acetone adsorbed on α-quartz SiO2(0001) with 9.7 geminal silanols per nm², coverage 0.70 per nm², intact by r²SCAN+rVV10 -> d$_{min}$(H···O) for O-H···O hydrogen bonds donated by the surface 1.59 angstrom, largest-magnitude change in C-C bond length on adsorption (signed) -0.014 angstrom, largest adsorption-induced change in C-O bond length 0.012 angstrom
Si at the (11-24)[1-100] symmetric tilt grain boundary in hcp Ru, interstitial, 3.1 solute atoms per nm² by r²SCAN + Landauer transport (remark: this method missed its lab check on pure metals' clean boundaries; may not be converged) -> impurity-induced excess boundary resistance (resistance × area) -0.090 fΩ m², AR 0.653 fΩ m², mean electron reflectance 53.5 %, areal Landauer conductance 0.8191 ×10¹⁵ S/m²